Computed values

At the rev-vdW-DF2 level, subsurface interstitial N under the ferromagnetic Co(0001) surface (2.1 N atoms/nm², most stable site up to 2.15 Å deep) shows a vibrational frequency of N in the fixed host (lowest of three modes) of 501 cm⁻¹, a vibrational frequency of N in the fixed host (middle of three modes) of 548 cm⁻¹ and a vibrational frequency of N in the fixed host (highest of three modes) of 552 cm⁻¹. According to rev-vdW-DF2, N adsorbed on Rh(110) (nitrogen in the energetically favored site, area density 1.6 nm⁻²) has a vibrational frequency of N in the fixed host (lowest of three modes) of 174 cm⁻¹, a vibrational frequency of N in the fixed host (middle of three modes) of 562 cm⁻¹ and a vibrational frequency of N in the fixed host (highest of three modes) of 634 cm⁻¹. According to rev-vdW-DF2, subsurface interstitial N under the Si-terminated MnP-type RhSi(011) surface (axes b < a < c, 1.3 N atoms/nm², most stable site 2.15 to 4.3 Å deep) (remark: a whole plane shifted sideways, so it may depend on the slab's size) has a vibrational frequency of N in the fixed host (lowest of three modes) of 468 cm⁻¹, a vibrational frequency of N in the fixed host (middle of three modes) of 594 cm⁻¹ and a vibrational frequency of N in the fixed host (highest of three modes) of 736 cm⁻¹. At the rev-vdW-DF2 level, the transition-state structure for N diffusing into Al3Sc(111) (Al/Sc termination) (the most weakly bound atom of an adsorbed layer of 4.6 N atoms/nm² (4 per cell), with the others left on the surface, between its most stable site up to 2.15 Å deep and that 2.15 to 4.3 Å deep) shows a vibrational frequency of N in the fixed host (lower of two modes across the path) of 321 cm⁻¹ and a vibrational frequency of N in the fixed host (higher of two modes across the path) of 727 cm⁻¹. According to rev-vdW-DF2, N incorporated interstitially just under the mixed Ni–Si termination of NiSi(111) (axes b < a < c, the most weakly bound atom of an adsorbed layer of 5.2 N atoms/nm² (4 per cell), with the others left on the surface, most stable site 2.15 to 4.3 Å deep) (remark: the layer reconstructs the surface, and other reconstructions may be lower) has a vibrational frequency of N in the fixed host (lowest of three modes) of 323 cm⁻¹, a vibrational frequency of N in the fixed host (middle of three modes) of 490 cm⁻¹ and a vibrational frequency of N in the fixed host (highest of three modes) of 716 cm⁻¹. According to rev-vdW-DF2, the N in-diffusion saddle point for the Si termination of NiSi2(111) (2.0 nitrogen atoms nm⁻², on the path linking the energetically preferred shallow (≤ 2.58 Å) and deeper (2.58–5.16 Å) subsurface positions) has a vibrational frequency of N in the fixed host (lower of two modes across the path) of 401 cm⁻¹ and a vibrational frequency of N in the fixed host (higher of two modes across the path) of 823 cm⁻¹. According to rev-vdW-DF2, atomic nitrogen incorporated interstitially just below the Si-terminated (111) facet of C54 TiSi2 (axes a < b < c, 1.5 N atoms/nm², most stable site up to 2.15 Å deep) (remark: the clean surface is partly reconstructed) has a vibrational frequency of N in the fixed host (lowest of three modes) of 366 cm⁻¹, a vibrational frequency of N in the fixed host (middle of three modes) of 385 cm⁻¹ and a vibrational frequency of N in the fixed host (highest of three modes) of 671 cm⁻¹. According to rev-vdW-DF2, N absorbed interstitially below the stepped Mo(321) surface (1.8 nitrogen atoms per nm², in the most stable of the sites lying 2.15 to 4.3 Å under the surface) has a vibrational frequency of N in the fixed host (lowest of three modes) of 383 cm⁻¹, a vibrational frequency of N in the fixed host (middle of three modes) of 393 cm⁻¹ and a vibrational frequency of N in the fixed host (highest of three modes) of 804 cm⁻¹. At the r²SCAN level, an additional N atom in a-W2N (most stable site in one supercell, with W atoms at 2.02, 2.08, 2.09 and 2.09 Å) (remark: a learned potential made the glass) shows a vibrational frequency of N in the fixed host (lowest of three modes) of 481 cm⁻¹, a vibrational frequency of N in the fixed host (middle of three modes) of 548 cm⁻¹ and a vibrational frequency of N in the fixed host (highest of three modes) of 636 cm⁻¹. According to r²SCAN, an additional N atom in a-Ti37Al27C36 (in one cell, at the most stable site, with nearby atoms Al 1.92, Al 1.93, Ti 2.13, Ti 2.15, Ti 2.20 Å away) (remark: a learned potential made the glass) has a vibrational frequency of N in the fixed host (lowest of three modes) of 350 cm⁻¹, a vibrational frequency of N in the fixed host (middle of three modes) of 530 cm⁻¹ and a vibrational frequency of N in the fixed host (highest of three modes) of 550 cm⁻¹. At the r²SCAN level, an additional N atom in a-MoN (strongest binding site in one cell, Mo neighbor distances 1.92/1.93/2.26 Å) (remark: a most stable site has a host atom moved to another place, and a lower one may have been missed; a learned potential made the glass) shows a vibrational frequency of N in the fixed host (lowest of three modes) of 306 cm⁻¹, a vibrational frequency of N in the fixed host (middle of three modes) of 527 cm⁻¹ and a vibrational frequency of N in the fixed host (highest of three modes) of 619 cm⁻¹. At the rev-vdW-DF2 level, the transition state for diffusion of N into the Al-terminated θ-CuAl2(001) surface (the most weakly bound atom of an adsorbed layer of 5.5 N atoms/nm² (4 per cell), with the others left on the surface, between its most stable site up to 2.15 Å deep and that 2.15 to 4.3 Å deep) shows a vibrational frequency of N in the fixed host (lower of two modes across the path) of 492 cm⁻¹ and a vibrational frequency of N in the fixed host (higher of two modes across the path) of 700 cm⁻¹. According to rev-vdW-DF2, subsurface interstitial N under the Cu(111) surface (2.0 N atoms/nm², most stable site 2.15 to 4.3 Å deep) has a vibrational frequency of N in the fixed host (lowest of three modes) of 490 cm⁻¹, a vibrational frequency of N in the fixed host (middle of three modes) of 499 cm⁻¹ and a vibrational frequency of N in the fixed host (highest of three modes) of 520 cm⁻¹. According to rev-vdW-DF2, subsurface interstitial N under the W(110) surface (the most weakly bound atom of an adsorbed layer of 5.3 N atoms/nm² (3 per cell), with the others left on the surface, most stable site 2.15 to 4.3 Å deep) has a vibrational frequency of N in the fixed host (lowest of three modes) of 410 cm⁻¹, a vibrational frequency of N in the fixed host (middle of three modes) of 420 cm⁻¹ and a vibrational frequency of N in the fixed host (highest of three modes) of 860 cm⁻¹. At the r²SCAN level, an extra N atom in amorphous TiSi (in one cell, at the highest saddle of the easiest endless path, with nearby atoms Ti 1.93, Si 1.95, Si 2.01, Ti 2.02, Ti 2.04 Å away) (remark: a learned potential made the glass; no mode is imaginary here, as the unstable one also moves the host) shows a vibrational frequency of N in the fixed host (lowest of three modes) of 193 cm⁻¹, a vibrational frequency of N in the fixed host (middle of three modes) of 442 cm⁻¹ and a vibrational frequency of N in the fixed host (highest of three modes) of 599 cm⁻¹. At the rev-vdW-DF2 level, the transition state for N diffusion into Pt(111) (nitrogen coverage 2.1 nm⁻², connecting the most favorable sites on the surface and at most 2.15 Å beneath it) shows a vibrational frequency of N in the fixed host (lower of two modes across the path) of 693 cm⁻¹ and a vibrational frequency of N in the fixed host (higher of two modes across the path) of 697 cm⁻¹.